Calculated properties

According to HSE06 ΔSCF on r2SCAN geometries, N on O's site in rhombohedral LaAlO3 in R-3c (charge -1, atom: Al with 1 N at 1.90 Å and 5 O at 1.92 to 1.93 Å, 1.9 Å from the defect) (remark: such values missed their lab check, which had only other elements) has an Al 2p BE shift vs. pristine crystal of -0.57 eV. At the scalar-relativistic MP2 level, an isolated pair of neutral V and Zr atoms (lowest electronic state found, relative to the separate atoms) (remark: not checked against measurements; less sure, as one determinant describes the pair poorly; far from CCSD(T), as second order isn't enough) shows an E_int at R = 1.5 Å of 2.117 eV. At the r2SCAN + transition-state theory with r2SCAN vibrations level, HfSi in Pnma (stoichiometric composition) (remark: this method missed its lab check on diffusion in compounds; a lower path may exist) shows a diffusion activation energy Q of Si along [010] for net transport, not tracer diffusion, at 300 °C of 3.22 eV, a log₁₀ of the b-axis Si diffusivity for net mass transport (not the tracer diffusivity) in cm²/s at 100 °C of -45.2, a log₁₀ of the b-axis Si diffusivity for net mass transport (not the tracer diffusivity) in cm²/s at 300 °C of -30.0, a log₁₀ of the b-axis Si diffusivity for net mass transport (not the tracer diffusivity) in cm²/s at 400 °C of -25.8, a D0 of Si for net transport (not tracer), ∥ b of 0.02 cm²/s and an activation volume for net-transport (non-tracer) diffusion of Si along the b axis of 0.90 atomic volumes. At the LAK on r2SCAN geometries level, a Ga atom (bonded to 5 O; 3.67 Å from the defect) at interstitial H (charge -1; as H on metal; nearest metals Zn at 1.8 Å, In at 2.0 Å, In at 2.1 Å, Zn at 3.2 Å and In at 3.3 Å) in amorphous 10:1:1 indium-gallium-zinc oxide (remark: such values missed their lab check; a learned potential made the glass; usually not the lowest form at this charge) shows a ⁷¹Ga quadrupole coupling constant (C_Q) of 6.8 MHz. According to harmonic transition-state theory on r2SCAN+rVV10//rev-vdW-DF2, the reaction Ir(C2H4)2(Cp)* → Ir(cyclo[CCHCHCHCH])(C2H4)2* + H* on Si-terminated IrSi(011) (axes b < a < c) (remark: the same calculation in rev-vdW-DF2 missed its lab check on barriers) has a log10 kb (s⁻¹ per site, unit coverages) at 300 °C of -7.5 and a common logarithm of the reaction probability per molecule striking the surface from the gas at 300 °C of 0.0. At the ωB97M-V//ωB97X-D3(BJ) level, the gas-phase reaction SiFBr2I⁻ → SiFBr2⁻ + I (remark: not checked against measurements) shows a dissociation energy D_0 of 1.32 eV. According to PBEsol on rescaled r2SCAN geometries, an unsupported 1.12-nm-thick nanosheet with (10-10) faces, made of MoP in P-6m2 (thickness: 8 atomic layers, termination: asymmetric (P on top), adsorbate: Cl (ordered, top side only), coverage: 9.7 atoms/nm²) (remark: this method missed its lab check on elements' work functions) has a work function Φ averaged over both faces of 4.65 eV. At the r2SCAN+rVV10 level, a slab model of the monoclinic ZrO2 (011) surface (P21/c, free-standing, 5 cation layers) (nothing adsorbed on either face) (remark: not checked against measurements; the k-mesh can miss a band edge) shows an ionisation energy I measured to the upper of the slab's two vacuum levels of 6.45 eV, an ionization energy of the surface with the lower vacuum level of 6.06 eV, an electron affinity (EA) at the higher-vacuum-level face of 2.47 eV, an electron affinity of the surface with the lower vacuum level of 2.09 eV and a computed bandgap energy (counting any surface states) of 4.0 eV. According to ωB97M-V//ωB97X-D3(BJ), gaseous Fe(allyl) (name: (allyl)iron) has a Fe 3d AO contribution to the excess-electron MO (optimized anion) of 74 %, a Fe 4s AO contribution to the excess-electron MO (optimized anion) of 22 % and an rms radius of the anion orbital holding the extra electron after geometry relaxation of 1.3 angstrom. According to r2SCAN, TiAl3-type TaPd3 has a lattice parameter a of 3.8958 angstrom and a c of 8.0083 angstrom. When it is measured, a = 3.88, c = 7.978 Å (D022). At the unimolecular rate theory on CCSD(T)//PBE0-D3(BJ) level, gaseous SiI3OCH3 (p = 10 Pa, p(N2) = 100 Pa) (remark: the same calculation in ωB97M-V missed its lab check on main-group rates) shows a log10 of the upper limit to the total single-step unimolecular decomposition rate in s⁻¹ at 100 °C of -23.8, a log10 of the upper limit to the total single-step unimolecular decomposition rate in s⁻¹ at 200 °C of -15.2, a log10 of the upper limit to the total single-step unimolecular decomposition rate in s⁻¹ at 300 °C of -9.5, a log10 of the upper limit to the total single-step unimolecular decomposition rate in s⁻¹ at 400 °C of -5.6 and a conservative (lower-bound) decomposition temperature, total one-step unimolecular rate of 0.01 s⁻¹ of 525 °C. According to PBE0-D4//rev-vdW-DF2, solid Ti(C13H15)(C7H7) (C13H15 has SMILES CC(C)(C)[c-]1ccc2ccccc21, C7H7 has SMILES C1=CC=C[CH-]C=C1) (molecular solid, P21/c, 4 f.u. per primitive cell, assumed isostructural with the zirconium analogue) (remark: the same calculation in rev-vdW-DF2 missed its lab check on differences between like compounds) has a static energy of sublimation ΔE_sub, phonons and molecular vibrations excluded of 110.8 kJ mol⁻¹, a heat of sublimation at 298 K (approximated as static energy − 2RT) of 105.9 kJ mol⁻¹ and a D4 contribution to ΔE_sub (static) of 119.1 kJ mol⁻¹. According to r2SCAN+rVV10//rev-vdW-DF2, 1,3-CHD/Co(0001) (chd: 1,3-cyclohexadiene) (remark: the same calculation in rev-vdW-DF2 missed its lab check) has an Ead (negative = bound) of -1.90 eV and a formation energy relative to CH4(g) and H2(g) of 5.50 eV. According to LDA, antipolar orthorhombic (Pbca) HfO2 with La on 12.5% of the cation sites and Ta on 12.5% of the cation sites (stress-free, one quasi-random Hf24La4Ta4O64 cell) (remark: not checked against measurements; the polar phase is strongly distorted) has a ΔE relative to the polar Pca2_1 phase of -7.6 meV per formula unit. According to PBE0-D4//rev-vdW-DF2, solid Hf(thd)3(NO3) (molecular crystal, sp. gr. P-1, Z_prim = 2, one ordered configuration of the disordered crystal) (remark: the same calculation in rev-vdW-DF2 missed its lab check on differences between like compounds) has a static energy of sublimation ΔE_sub, phonons and molecular vibrations excluded of 141.5 kJ mol⁻¹, a heat of sublimation at 298 K (approximated as static energy − 2RT) of 136.5 kJ mol⁻¹ and a D4 contribution to ΔE_sub (static) of 169.1 kJ mol⁻¹. According to a collision-limit estimate on CCSD(T)//PBE0-D3(BJ), the gas-phase reaction PdMe2(tmeda) → PdMe(tmeda) + Me (tmeda: tetramethylethylenediamine) (remark: not checked against measurements) has a log10 of an upper bound on the high-pressure rate constant in s⁻¹ at 200 °C of -10.4, a log10 of an upper bound on the high-pressure rate constant in s⁻¹ at 300 °C of -5.2 and a log10 of an upper bound on the high-pressure rate constant in s⁻¹ at 400 °C of -1.6. At the r2SCAN level, H at an interstitial site in θ-TaN in P-6m2 (most stable configuration on the diffusion path) (remark: a doubtful electronic state; not checked against measurements) shows a V_rel of 2.4 Å^3. At the rev-vdW-DF2 level, atomic O adsorbed on Mo/N-terminated β-Mo2N(001) shows a closest O(ads)–Mo(surf) contact of 1.99 angstrom. According to PBE0-D3(BJ)//ωB97X-D3(BJ), the gas-phase oxidative addition Ru(CO)4 + CH3OH → RuH(CH3O)(CO)4 (remark: the same calculation in ωB97M-V missed its lab check on activation energies) has an activation enthalpy ΔH‡ at 298 K for the singlet pathway from isolated reactants of 72.9 kJ mol⁻¹. At the r2SCAN+rVV10 level, initially bare MgO(100), after replacing 5.7 O per nm² by 2 Cl each (1.41 nm² cell) (remark: a rebuilt layer, which a real surface needn't reach) shows a VBM of the upper half of the slab vs. vacuum of -7.16 eV and a lowest unoccupied state in the upper half of the slab, referenced to the vacuum level of -2.26 eV. At the HSE06 level, interstitial H near the interface of pseudomorphic Si0.5Ge0.5 on Si(001) (1.4 Å into the Si0.5Ge0.5 from interface 1, bonded to 1 Ge + 1 Si at charge +1, bonded to 1 Si at charge -1) (remark: one site in one model; a metastable level; its depth differs with its charge; this method missed its lab check) shows a trap energy ET − EV for the +1/0 transition, with respect to the Si0.5Ge0.5 valence band of 0.47 eV, an EC − Et (+1/0, Si0.5Ge0.5) of 0.26 eV, a (+1/0) charge transition level above the Si VBM of 0.98 eV and a trap depth below the Si conduction band, +1/0 transition of 0.14 eV. According to r2SCAN on r2SCAN+rVV10 geometries, one H2O molecule in amorphous HfSiO4 (at one cell's lowest site, centred 2.5 Å from the nearest atom of the undisturbed glass, closest contact H to O 1.63 Å) (remark: not checked against measurements; a learned potential made the glass; for the intact gas, which may also react with the glass) has a ΔE_sol (free gas → dissolved state, negative if exothermic) of -1.04 eV. According to transition-state theory on HSE06-D3(BJ)//r2SCAN+rVV10, trichloro(cyclopentadienyl)hafnium adsorbed on a full inhibitor layer of (dimethylamino)trimethylsilane (bound by SiMe3(NMe2) + H* → SiC3H9* + C2H7N; 2.5 per nm²), less one molecule per cell, on amorphous HfO2 surface with an OH density of 6.7 nm⁻² (1.19 nm² periodic slab, gas held at 10 Pa) (remark: not checked against measurements; one patch of a glass that a learned potential made; with estimated vibrations) has a lg θeq for molecular adsorption at 250 °C, with no reactions considered of -1.1. At the ωB97M-V//ωB97X-D3(BJ) level, electron-impact cracking of CCl3O gas to COCl2⁺ + Cl + 2e⁻ (parent molecule: trichloromethoxy radical) (remark: not checked against measurements) shows a thermochemical onset at 0 K of 10.76 eV. At the r2SCAN+rVV10 level, the band of the twist of SiH2 bonded to C and Ge (mixed with the rock of CH3 bonded to Si; one mode per cell) at the reacting site after the step SiH3CH3(g) → SiH2CH3* + H* (at the two atoms of one dimer (bare Si and bare Ge)) on Si(001)-2×1 surface without adsorbates (cell area 2.4 nm²) (remark: the product may have lower forms) shows a contribution of the assigned motion to the band of 71 %. At the RPBE//rev-vdW-DF2 level, a (001)-oriented NiSi surface in Pnma (outer planes as cut: Ni/Si/Si/Ni at depths of 0.0/0.6/1.5/2.1 Å, axes: 5.2 × 3.4 × 5.6 Å) (remark: not checked against measurements) shows an E_surf of 2.1 J/m^2. According to PBEsol, wurtzite Al0.67Sc0.33N with 2.08% Be on the cation sublattice and 2.08% O on the anion sublattice (fully relaxed, single Al31Sc16BeN47O SQS) has a static relative permittivity εr normal to c at constant strain of 9.97 and a low-frequency dielectric constant for E ∥ c, clamped cell of 14.14. At the r2SCAN on r2SCAN+rVV10 geometries level, a surface Ti atom (bonded to 8 Si, and to C of the adsorbate; level with the adsorbate-free surface's top heavy atom; one of 2 alike) beside intact adsorbed C2H4 on pristine (001) facet of C54-type TiSi2 (surface coverage 0.64 nm⁻²) (remark: the thin slab distorts; the surface is metastable, as it has a lower form) shows a ground-state q_Bader(Ti) of 1.22 e and a QTAIM charge of Ti in the presence of the core hole, including the hole's charge of 0.82 e. At the PBEsol level, a single Co adatom on one layer of pseudomorphic Au on Ru(0001) (remark: the same calculation in r2SCAN+rVV10 missed its lab check on metal adatoms; the added element's arrangement is assumed) shows an adsorption energy relative to the free atom (negative = bound) of -2.951 eV. According to ωB97M-V/SMD//B3LYP-D4, the aqueous F⁻ etch step on SiN_x (cage cluster Si4(NH)6, Si-N bond broken at corner SiF-NH, other corners H-passivated) (plus 3 explicit H2O, etchant conc. 1 M, proceeding associatively) (remark: this method missed its lab check) has a Gibbs free energy of the reactant complex relative to the separated reactants at 25 °C of 27.5 kJ mol⁻¹, a Gibbs free energy of the first transition state (Si-F bond formation) relative to the separated reactants at 25 °C of 59.1 kJ mol⁻¹, a Gibbs free energy of the first intermediate (adduct) relative to the separated reactants at 25 °C of 25.6 kJ mol⁻¹, a G(TS2) − G(separated reactants) for H transfer at 25 °C of 45.4 kJ mol⁻¹, a second-intermediate free energy referenced to the free reactants (adduct, 25 °C) of 39.2 kJ mol⁻¹ and a relative Gibbs energy of the post-reaction complex (25 °C, separated reactants as zero) of -64.9 kJ mol⁻¹. At the CCSD(T)//ωB97X-D3(BJ) level, the gas-phase dissociation AuMe(NH3) → AuMe + NH3 (remark: not checked against measurements) shows a bond cleavage energy at 0 K of 1.23 eV. At the r2SCAN level, magnesium- and niobium-codoped wurtzite GaN, with 33.3% and 16.7% of cation sites occupied, respectively (zero stress, one Ga24Mg16Nb8N48 SQS supercell, coherent switching path through the planar layered-hexagonal structure) (remark: not checked against measurements) shows an energy barrier for polarization reversal of 129.4 meV per formula unit, a relative energy of the reversed state (initial state = 0, dopants not redistributed) of -6.3 meV per formula unit and a spontaneous polarization Ps (half the switched charge along c) of 117.8 μC/cm².